r2SCAN predicts that monoclinic Ni$_{4}$CoAu$_{2}$In$_{3}$ (Pm, No. 6) has a near-Fermi-level density of states (DOS, window half-width ≈ 0.4 eV) of 0.632 states/eV per atom, a spin polarisation near the Fermi level of -14.22 %, a maximum spin magnetic moment on a single atom of 1.958 μ_B and an enthalpy of mixing ΔH$_{mix}$ from the P2/m end members Ni$_{4}$Au$_{3}$In$_{3}$ and Ni$_{4}$Co$_{3}$In$_{3}$ of 24.22 meV/atom.
PBEsol gives a substitutional Sn impurity at the Al site in cubic Sm$_{3}$AlC (Pm$\bar{3}$m, No. 221) (1 in 8) an a-axis lattice constant of 4.942 Å, an average of the 12 shortest interatomic distances from the doping site of 3.497 Å and a relative change in volume per atom of 0.178 %.
PBEsol gives B substituting for Si in Ag2ZnSiS4 (Pmn21) (1 in 4) a substitution energy E$_{sub}$ of 1.45 eV.
HSE06 gives a substitutional Al impurity at the Ga site in hexagonal Mg$_{2}$RhGa (P6$_{3}$/mmc, No. 194) (1 in 8) a near-Fermi-level density of states (DOS, window half-width ≈ 0.4 eV) of 0.449 states/eV per atom.
SevenNet-0 (machine-learned potential) predicts that monoclinic Ca$_{3}$Mg$_{2}$NbO$_{6}$ (C2, No. 5) has a formation energy of -2.46 eV/atom.
HSE06+D3 predicts that a sheet of Ga4Se3S (Pmc21) (2 layers) has an average nearest-neighbour interatomic distance of 2.409 Å, a height difference Δz between the highest and lowest atoms of 13.04 Å and a mean interlayer spacing ⟨d⟩ of 8.218 Å.
PBEsol predicts that tetragonal RhAg$_{2}$Zn$_{5}$ (I4/mmm, No. 139) has a near-Fermi-level density of states (DOS, window half-width ≈ 0.2 eV) of 0.293 states/eV per atom, a shear modulus (VRH average) of 47.34 GPa, a modulus of elasticity (Hill average) of 126.8 GPa, an elastic tensor component C$_{11}$ of 172.5 GPa, an elastic tensor component C$_{12}$ of 103.2 GPa and an elastic tensor component C$_{13}$ of 118.2 GPa.
HSE06+D3(BJ) gives a substitutional S impurity at the Cl site (site 1 of 3) in orthorhombic ordered ZrBr$_{0.5}$Cl$_{2.5}$ (Amm2, No. 38) (1 in 20) (remark: doubtful: a missing or small moment may come from starting with too little spin, or none) a calculated occupied-unoccupied gap of 0.000 eV.
MACE-MPA-0+D3(BJ) (machine-learned potential) predicts that a neutral Sn antisite on the Zn site in orthorhombic zinc metastannate (Pnc2, No. 30) (40-atom cell, from the pure elements) has a defect formation enthalpy ΔH$_{f}$ of 0.52 eV.
r²SCAN+SOC predicts that a neutral missing Ta atom (site 3 of 3) in tetragonal Ta$_{5}$Mo$_{3}$ (P4/mmm, No. 123) (32-atom cell) has a near-Fermi-level density of states (DOS, window half-width ≈ 0.4 eV) of 0.926 states/eV per atom.
HSE06 gives the (001) surface plane of monoclinic Ga$_{4}$SiO$_{8}$ (C2/m, No. 12) (15.1 Å film) a calculated E$_{g}$ of 2.90 eV.
PET-OMat-S (machine-learned potential) predicts that a neutral N vacancy (site 6 of 7) in Ga3Al5N7As (Cm) (32-atom cell, from the pure elements) has a defect formation enthalpy ΔH$_{f}$ of 3.98 eV.
PBEsol gives a substitutional Cd impurity at the Mg site in cubic MgRhPdZn (F$\bar{4}$3m, No. 216) (1 in 8) a substitution energy E$_{sub}$ of 0.94 eV.
HSE06 gives Ti substituting for Cu (site 2 of 2) in Cu2ZnGeTe4 (I-4) (1 in 8) a calculated occupied-unoccupied gap of 0.000 eV.
HSE06 gives a substitutional C impurity at the B site in hexagonal LaNi$_{4}$B (P6/mmm, No. 191) (1 in 6) a substitution energy E$_{sub}$ of 1.25 eV.
PBEsol predicts that tetragonal Mn$_{11}$FePt$_{4}$Pd$_{2}$Ni$_{2}$ (I4mm, No. 107) (remark: doubtful: the cell and its end members may not have kept one structure) has an enthalpy of mixing ΔH$_{mix}$ from the P4mm end members Fe$_{6}$Pt$_{2}$PdNi and Mn$_{6}$Pt$_{2}$PdNi of -7.581 meV/atom.
r2SCAN predicts that a substitutional Hf impurity at the Ti site in alpha-titanium(III) oxide (1 in 16) (remark: doubtful: the average over energy may be far from the value at the Fermi level itself, and can even change the other way) has a near-Fermi-level density of states (DOS, window half-width ≈ 0.4 eV) of 0.546 states/eV per atom.
r2SCAN gives a substitutional Se impurity at the Te site in a sheet of tungsten ditelluride (7.14% Se) (remark: doubtful) an EA of 3.76 eV.
r²SCAN+SOC predicts that the (010) surface plane of monoclinic AcCN$_{2}$F (P2$_{1}$/m, No. 11) (10.3 Å film) (remark: doubtful: it includes the strain energy of another functional's geometry) has a surface energy γ of 0.78 J/m².
vdW-DF-cx gives La substituting for Lu in LuVO4 (C2/c) (1 in 4) (remark: doubtful: it includes the strain energy of another functional's geometry) a substitution energy E$_{sub}$ of 0.14 eV.
HSE06 predicts that monoclinic Sc$_{4}$BiTe$_{2}$Se (P2/m, No. 10) has a near-Fermi-level density of states (DOS, window half-width ≈ 0.4 eV) of 0.450 states/eV per atom.
HSE06 gives monoclinic Ru$_{3}$Co$_{2}$Al$_{5}$ (P2/m, No. 10) (remark: doubtful: it includes the strain energy of another functional's geometry) a formation energy of -0.71 eV/atom.
r²SCAN-L gives tetragonal LaAuAl$_{3}$Ga$_{3}$ (P4mm, No. 99) a near-Fermi-level density of states (DOS, window half-width ≈ 0.4 eV) of 0.263 states/eV per atom.
PBEsol gives a substitutional Pb impurity at the Sn site in kesterite MgCu$_{2}$SnSe$_{4}$ (1 in 4) a substitution energy E$_{sub}$ of 0.61 eV.